Formula  Case  Functional  Remark  Result
bare TiN(100)  reaction MeSO3H → O3SMe* + H* (by O-H scission, with the H going to the surface's N; MeSO3H = methanesulfonic acid), 1.16 nm² cell, gas at 10 Pa  transition-state theory on rev-vdW-DF2//r2SCAN+rVV10  this method missed its lab check on sticking probabilities; no saddle was found  log10 of forward reaction events per site per second at 250 °C, disregarding the reverse reaction 4.4
clean W(110) surface  reaction MoCl5 → MoCl4* + Cl* at a full inhibitor layer of diethyl sulfide (bound by Et2S → C2H5S* + C2H5*; 2.7 per nm²), less one molecule per cell,, 1.48 nm² cell, gas at 10 Pa  transition-state theory on r2SCAN+rVV10  not checked against measurements; no saddle was found; the inhibitors move aside, over an unknown barrier; the products lie above the transition state; with estimated vibrations  log10 of forward reaction events per site per second at 400 °C, disregarding the reverse reaction 4.1
amorphous WO3 with 4.1 OH per nm² (a model of tungsten's native oxide)  reaction pyridine → C5H5N(H)* (in which the surface's O-H bond parts, with what it took from the surface in brackets), 1.46 nm² cell, gas at 10 Pa  transition-state theory on optB88-vdW//r2SCAN+rVV10  r2SCAN+rVV10 missed its lab check on sticking probabilities; no saddle was found; one patch of a glass that a learned potential made  log10 of forward reaction events per site per second at 250 °C, disregarding the reverse reaction 4.4
a-Al2O3 (7.2 OH/nm²)  reaction PCl3 → PCl2(HO)* + Cl* (in which its P-Cl bond parts, with what it took from the surface in brackets), 1.11 nm² cell, gas at 10 Pa  transition-state theory on HSE06-D3(BJ)//r2SCAN+rVV10  r2SCAN+rVV10 missed its lab check on sticking probabilities; includes a surface proton's move; no saddle was found; one patch of a glass that a learned potential made; the slab has a lower form  log10 of forward reaction events per site per second at 250 °C, disregarding the reverse reaction 4.3
adsorbate-free Si(100) with p(2×2) dimer buckling  reaction BCl3 → BCl2* + Cl*, 1.18 nm² cell, gas at 10 Pa  transition-state theory on HSE06-D3(BJ)//r2SCAN+rVV10  r2SCAN+rVV10 missed its lab check on sticking probabilities; no saddle was found  log10 of forward reaction events per site per second at 250 °C, disregarding the reverse reaction 4.3
AlN(0001) with θ(NH2) = 0.75 and θ(NH3) = 0.25 per top-layer Al atom  reaction BuPO3H2 → PC4H10O3* + H* (BuPO3H2 = butylphosphonic acid), 1.00 nm² cell, gas at 10 Pa  transition-state theory on rev-vdW-DF2//r2SCAN+rVV10  this method missed its lab check on sticking probabilities; no saddle was found; the polar slab has an unscreened field  log10 of forward reaction events per site per second at 250 °C, disregarding the reverse reaction 4.3
clean Co(0001) surface  reaction MoO2Br2 → MoO2Br* + Br*, 0.84 nm² cell, gas at 10 Pa  transition-state theory on optB88-vdW//r2SCAN+rVV10  r2SCAN+rVV10 missed its lab check on sticking probabilities; the adsorbed molecule has a nearly broken bond  log10 of forward reaction events per site per second at 250 °C, disregarding the reverse reaction 4.1
a-HfO2 (6.7 OH/nm²)  reaction Hf(NMe2)4 → HfC8H24N4(H)* (in which the surface's O-H bond parts, with what it took from the surface in brackets; Hf(NMe2)4 = tetrakis(dimethylamido)hafnium) at a full inhibitor layer of 1,2,4-triazole (bound by triazole + OH* → C2H2N3* + H2O; 4.2 per nm²), less one molecule per cell,, 1.19 nm² cell, gas at 10 Pa  transition-state theory on r2SCAN+rVV10  not checked against measurements; one patch of a glass that a learned potential made; with estimated vibrations  log10 of forward reaction events per site per second at 250 °C, disregarding the reverse reaction 4.1